Task: estimate the hybrid DFT (HSE06) result for tetragonal Hf4RhZn (space group P4/mmm, No. 123).
Answer: elastic constant C33 165.6 GPa, elastic constant C44 81.86 GPa, Poisson's ratio (Hill average) 0.289, longitudinal speed of sound in a polycrystal 4.130 km/s, transverse speed of sound in a polycrystal 2.251 km/s and elastic Debye temperature 278.4 K

Task: estimate the DFT (LDA) result for tetragonal KNaCdTe2 (space group I-4m2, No. 119).
Answer: elastic constant C33 43.82 GPa, elastic constant C44 1.37 GPa and Poisson's ratio (Hill average) 0.381

Task: estimate the DFT-PBEsol result for tetragonal Ag2ZnPbTe4 (space group I-42m, No. 121).
Answer: elastic constant C33 52.96 GPa, elastic constant C44 17.48 GPa, Poisson's ratio (Hill average) 0.381, longitudinal speed of sound in a polycrystal 3.051 km/s, transverse speed of sound in a polycrystal 1.339 km/s and elastic Debye temperature 141.8 K

Q: What does BEEF-vdW give for rhombohedral LiScAlBiO6 (space group R3, No. 146)?
A: The elastic constant C33 is 231.6 GPa, the elastic constant C44 is 65.19 GPa, the highest zone-centre vibration of the computed cell is 652.2 cm⁻¹, the Poisson's ratio (Hill average) is 0.273, the longitudinal speed of sound in a polycrystal is 6.205 km/s and the transverse speed of sound in a polycrystal is 3.468 km/s.

Task: estimate the DFT-PBEsol result for trigonal Co2Zn2Ge (space group P-3m1, No. 164).
Answer: elastic constant C33 278.0 GPa, elastic constant C44 50.04 GPa, Poisson's ratio (Hill average) 0.319, longitudinal speed of sound in a polycrystal 5.369 km/s, transverse speed of sound in a polycrystal 2.769 km/s and elastic Debye temperature 391.2 K

Task: estimate the HSEsol result for hexagonal Mo3Rh2Ni (space group P-6m2, No. 187).
Answer: elastic constant C33 528.1 GPa, elastic constant C44 120.5 GPa, Poisson's ratio (Hill average) 0.402, longitudinal speed of sound in a polycrystal 5.813 km/s, transverse speed of sound in a polycrystal 2.350 km/s and elastic Debye temperature 332.0 K

Q: What does N12 give for trigonal CsRb2Cl3 (space group P-3m1, No. 164)?
A: The elastic constant C33 is 22.70 GPa, the elastic constant C44 is 10.12 GPa, the Poisson's ratio (Hill average) is 0.269, the longitudinal speed of sound in a polycrystal is 2.835 km/s, the transverse speed of sound in a polycrystal is 1.593 km/s and the elastic Debye temperature is 156.6 K.

Task: estimate the CAM-B3LYP result for RbSrH2F (space group P4/mmm).
Answer: elastic constant C33 97.37 GPa, elastic constant C44 13.37 GPa, Poisson's ratio (Hill average) 0.234, longitudinal speed of sound in a polycrystal 4.077 km/s, transverse speed of sound in a polycrystal 2.402 km/s and elastic Debye temperature 283.1 K

Task: estimate the DFT-PBEsol result for tetragonal TaTiSi (space group I4/mmm, No. 139).
Answer: elastic constant C33 364.4 GPa, elastic constant C44 100.9 GPa, Drude plasma energy (mean over directions) 4.231 eV, Drude plasma energy (in the basal plane) 4.649 eV, Drude plasma energy (along c) 3.234 eV and resistivity times mean free path, ρλ (mean over directions) 12.46 10⁻¹⁶ Ω m²

Task: estimate the DFT-PBEsol result for Ta4Ti3 (space group P6/mmm).
Answer: elastic constant C33 268.8 GPa, elastic constant C44 17.06 GPa, Poisson's ratio (Hill average) 0.425, longitudinal speed of sound in a polycrystal 3.999 km/s, transverse speed of sound in a polycrystal 1.444 km/s and elastic Debye temperature 190.1 K

Task: estimate the DFT-PBEsol result for trigonal La2Au (space group P-3m1, No. 164).
Answer: elastic constant C33 78.53 GPa, elastic constant C44 21.51 GPa, Drude plasma energy (mean over directions) 4.013 eV, Drude plasma energy (in the basal plane) 3.748 eV, Drude plasma energy (along c) 4.497 eV and resistivity times mean free path, ρλ (mean over directions) 15.30 10⁻¹⁶ Ω m²

Q: What does HSE06+D3(BJ) give for trigonal HfSnSe2Te2 (space group P-3m1, No. 164)?
A: The elastic constant C33 is 52.70 GPa, the elastic constant C44 is 17.76 GPa and the Poisson's ratio (Hill average) is 0.236.

In experiments on CdSnO3 (perovskite structure, Pnma), the longitudinal speed of sound is 6.33 km/s (polycrystal) and the transverse speed of sound is 3.38 km/s (polycrystal).
Task: estimate the DFT-PBEsol result for CdSnO3 (space group R3c).
Answer: elastic constant C33 197.4 GPa, elastic constant C44 72.15 GPa, Poisson's ratio (Hill average) 0.308, longitudinal speed of sound in a polycrystal 5.900 km/s, transverse speed of sound in a polycrystal 3.108 km/s and elastic Debye temperature 446.8 K

Q: What does vdW-DF-cx give for IrPt2Al2 (space group P-3m1)?
A: The elastic constant C33 is 291.2 GPa, the elastic constant C44 is 65.91 GPa, the Poisson's ratio (Hill average) is 0.324, the longitudinal speed of sound in a polycrystal is 4.543 km/s, the transverse speed of sound in a polycrystal is 2.317 km/s and the elastic Debye temperature is 311.0 K.

Q: What does hybrid DFT (HSE06) give for rhombohedral LiCaRuGa3 (space group R3m, No. 160)?
A: The elastic constant C33 is 182.4 GPa, the elastic constant C44 is 35.71 GPa, the Poisson's ratio (Hill average) is 0.312, the longitudinal speed of sound in a polycrystal is 4.840 km/s, the transverse speed of sound in a polycrystal is 2.528 km/s and the elastic Debye temperature is 323.6 K.

Task: estimate the DFT-PBEsol result for tetragonal Pt5InGa (space group P4/mmm, No. 123).
Answer: elastic constant C33 243.7 GPa, elastic constant C44 79.11 GPa, Poisson's ratio (Hill average) 0.360, longitudinal speed of sound in a polycrystal 4.144 km/s, transverse speed of sound in a polycrystal 1.939 km/s and elastic Debye temperature 257.1 K

Q: What does DFT-PBEsol give for tetragonal Sc3Pt2Mg (space group P4/mmm, No. 123)?
A: The elastic constant C33 is 98.50 GPa, the elastic constant C44 is 53.03 GPa, the Drude plasma energy (mean over directions) is 4.406 eV, the Drude plasma energy (in the basal plane) is 5.092 eV, the Drude plasma energy (along c) is 2.528 eV and the resistivity times mean free path, ρλ (mean over directions) is 13.00 10⁻¹⁶ Ω m².

Q: What does DFT-PBEsol give for hexagonal TiRu6P4 (space group P-6m2, No. 187)?
A: The elastic constant C33 is 388.5 GPa, the elastic constant C44 is 85.66 GPa, the Poisson's ratio (Hill average) is 0.347, the longitudinal speed of sound in a polycrystal is 6.683 km/s, the transverse speed of sound in a polycrystal is 3.233 km/s and the elastic Debye temperature is 457.1 K.

Q: What does DFT-PBEsol give for tetragonal LiSrSb (space group P4/nmm, No. 129)?
A: The elastic constant C33 is 47.93 GPa, the elastic constant C44 is 26.42 GPa, the Poisson's ratio (Hill average) is 0.216, the longitudinal speed of sound in a polycrystal is 3.970 km/s, the transverse speed of sound in a polycrystal is 2.388 km/s and the elastic Debye temperature is 262.1 K.

Q: What does DFT-PBEsol give for LaNi3Si (space group P4mm)?
A: The elastic constant C33 is 195.6 GPa, the elastic constant C44 is 63.84 GPa, the Drude plasma energy (mean over directions) is 3.615 eV, the Drude plasma energy (in the basal plane) is 3.475 eV, the Drude plasma energy (along c) is 3.879 eV and the resistivity times mean free path, ρλ (mean over directions) is 12.62 10⁻¹⁶ Ω m².

Q: What does DFT-PBEsol give for NiB4 (space group R-3m)?
A: The elastic constant C33 is 587.0 GPa, the elastic constant C44 is 214.6 GPa, the Poisson's ratio (Hill average) is 0.239, the longitudinal speed of sound in a polycrystal is 10.14 km/s, the transverse speed of sound in a polycrystal is 5.936 km/s and the elastic Debye temperature is 1015 K.

Q: What does DFT-PBEsol give for rhombohedral YLiAu4 (space group R3m, No. 160)?
A: The elastic constant C33 is 164.9 GPa, the elastic constant C44 is 32.49 GPa, the Drude plasma energy (mean over directions) is 2.762 eV, the Drude plasma energy (in the basal plane) is 3.134 eV, the Drude plasma energy (along c) is 1.802 eV and the resistivity times mean free path, ρλ (mean over directions) is 25.21 10⁻¹⁶ Ω m².

Task: estimate the DFT-PBEsol result for tetragonal Ga4NPSbAs (space group I-4, No. 82).
Answer: elastic constant C33 122.9 GPa, elastic constant C44 66.52 GPa, Poisson's ratio (Hill average) 0.258, Vickers hardness (empirical estimate) 7.450 GPa, longitudinal speed of sound in a polycrystal 5.241 km/s and transverse speed of sound in a polycrystal 2.994 km/s

Task: estimate the hybrid DFT (HSE06) result for Li4Ge4AsP3 (space group R3m).
Answer: elastic constant C33 41.68 GPa, elastic constant C44 13.22 GPa, highest zone-centre vibration of the computed cell 370.9 cm⁻¹, Poisson's ratio (Hill average) 0.238, longitudinal speed of sound in a polycrystal 4.606 km/s and transverse speed of sound in a polycrystal 2.702 km/s

Q: What does DFT-PBEsol give for tetragonal magnesium sulphate (space group I4_1/amd, No. 141)?
A: The elastic constant C33 is 268.1 GPa, the elastic constant C44 is 55.12 GPa, the Poisson's ratio (Hill average) is 0.285, the longitudinal speed of sound in a polycrystal is 6.990 km/s, the transverse speed of sound in a polycrystal is 3.834 km/s and the elastic Debye temperature is 587.5 K.

Q: What does DFT-PBEsol give for hexagonal Cd4Pd2GaAl (space group P-6m2, No. 187)?
A: The elastic constant C33 is 168.2 GPa, the elastic constant C44 is 47.50 GPa, the Poisson's ratio (Hill average) is 0.302, the longitudinal speed of sound in a polycrystal is 4.379 km/s, the transverse speed of sound in a polycrystal is 2.333 km/s and the elastic Debye temperature is 296.2 K.

Task: estimate the rVV10 result for LuFClI (space group R3m).
Answer: elastic constant C33 33.92 GPa, elastic constant C44 7.82 GPa and Poisson's ratio (Hill average) 0.306

Task: estimate the DFT-PBEsol result for tetragonal SrAg2S2 (space group I4/mmm, No. 139).
Answer: elastic constant C33 115.3 GPa, elastic constant C44 6.95 GPa and Poisson's ratio (Hill average) 0.377

Q: What does hybrid DFT (HSE06) give for trigonal BaNbBiO6 (space group P312, No. 149)?
A: The elastic constant C33 is 85.00 GPa, the elastic constant C44 is 27.38 GPa, the Poisson's ratio (Hill average) is 0.327, the longitudinal speed of sound in a polycrystal is 4.590 km/s, the transverse speed of sound in a polycrystal is 2.328 km/s and the elastic Debye temperature is 305.0 K.

Q: What does DFT-PBEsol give for rhombohedral KLi2Sb (space group R3m, No. 160)?
A: The elastic constant C33 is 32.53 GPa, the elastic constant C44 is 2.40 GPa and the Poisson's ratio (Hill average) is 0.263.

Task: estimate the DFT-PBEsol result for hexagonal Ta4Cr3 (space group P6/mmm, No. 191).
Answer: elastic constant C33 393.1 GPa, elastic constant C44 75.25 GPa, Poisson's ratio (Hill average) 0.340, longitudinal speed of sound in a polycrystal 5.001 km/s, transverse speed of sound in a polycrystal 2.462 km/s and elastic Debye temperature 333.2 K

Task: estimate the DFT-PBEsol result for rhombohedral Cd6MgSe3Te4 (space group R3m, No. 160).
Answer: elastic constant C33 71.32 GPa, elastic constant C44 12.22 GPa, Poisson's ratio (Hill average) 0.355, longitudinal speed of sound in a polycrystal 3.393 km/s, transverse speed of sound in a polycrystal 1.609 km/s and elastic Debye temperature 171.0 K